First-principles data

Crystal	Case	Theory	Remark	Greatest recoil energy of any of the slab's O atoms [eV]	Greatest recoil energy of any of the slab's Hf atoms [eV]	Greatest recoil energy of any of the slab's F atoms [eV]
fluorinated monoclinic HfO2 ((-111) face) with 18.3 F per nm², after substitution of 2 F for O at 4.6 per nm²	one impact of a neutral 25 eV Ar atom, normal incidence, aimed 0.1 Å from the highest Hf atom, on a line passing 1.35 Å from an F 1.2 Å above the top and 1.67 Å from an F 1.0 Å above the top, slab at 0 K	r2SCAN molecular dynamics	the total energy wasn't well conserved; one trajectory, not a mean	0.42	6.07	4.98